First-principles data

crystal	symmetry	case	method	remark	result
Ba<sub>2</sub>GeAs<sub>2</sub>	P2<sub>1</sub>/c, no. 14	substitutional Se on the As site (site 2 of 2), 1 out of 16	r2SCAN+D3(BJ)	doubtful: it includes the strain energy of another functional's geometry	substitution energy -0.78 eV
LaTeO	Cmce, no. 64	-	DFT-PBEsol	-	formation energy -2.44 eV/atom
cubic TlMnCl<sub>3</sub>	-	substitutional Cu on the Mn site, 1 out of 6	DFT-HSE06	-	computed widest gap near the Fermi level 2.691 eV; computed gap between filled and empty levels 0.825 eV; net spin moment of the cell 4 μB; largest spin moment on one atom 4.543 μB
Mn<sub>2</sub>Co<sub>3</sub>NiAu<sub>2</sub>N	Fmm2, no. 42	-	DFT (LDA)	doubtful: it includes the strain energy of another functional's geometry	energy of mixing from Mn2Ni4Au2N and Mn2Co4Au2N in the I4/mmm structure 4.077 meV/atom
BaMgS<sub>2</sub>O<sub>8</sub>	R-3, no. 148	neutral missing Ba atom, 48-atom host supercell	TM	-	net spin moment of the cell 2 μB; largest spin moment on one atom 0.110 μB
MgLaNO	Pmc21	Au substituting for Mg, 1 in 8	rMGGAC	doubtful	net spin moment of the cell 0.331 μB; largest spin moment on one atom 0.115 μB
Y4Se5Te	C2/m	neutral Te-on-Se antisite (site 2 of 3), 30-atom cell	optB88-vdW	-	computed gap between filled and empty levels 0.034 eV
BaAu2AgGa	I-4m2	(100) surface, 6.7 Å film	DFT-PBEsol	-	surface energy 0.78 J/m2
PdCo<sub>7</sub>Si<sub>2</sub>Ge<sub>2</sub>	Pm, no. 6	neutral B at an interstitial site, relative to the pure elements, supercell of 24 atoms	DFT-HSE06	doubtful: it includes the strain energy of another functional's geometry	formation energy 2.22 eV
ordered Cd<sub>0.5</sub>Zn<sub>0.5</sub>S	Cm, no. 8	substitutional Ga on the Cd site (site 1 of 2), 1 out of 8	DFT-PBEsol	-	substitution energy 0.98 eV
(11-20) SrGa<sub>2</sub>Si<sub>2</sub> surface	P-3m1, no. 164	6.3 Å thick layer	DFT-r2SCAN	-	density of states within about 0.2 eV of the Fermi level 0.240 states/eV per atom
(001) LuBiO<sub>4</sub> surface	P2/c, no. 13	8.1 Å thick layer	DFT-r2SCAN	-	ionization energy 7.66 eV
Zr3Ti3Ge2Si	P-62m	(10-10) surface, 6.1 Å film	DFT-r2SCAN	-	work function 3.56 eV
SrPtZn	P-6m2	In substituting for Zn, 1 in 8	DFT-PBEsol	-	substitution energy 0.17 eV
CdHg2S3	Cc	(010) surface, 12.4 Å film	DFT-r2SCAN	-	electron affinity 4.86 eV
(11-20) Au<sub>3</sub>In<sub>3</sub>Sb surface	R-3, no. 148	8.3 Å thick layer	DFT-PBEsol	-	surface energy 0.38 J/m2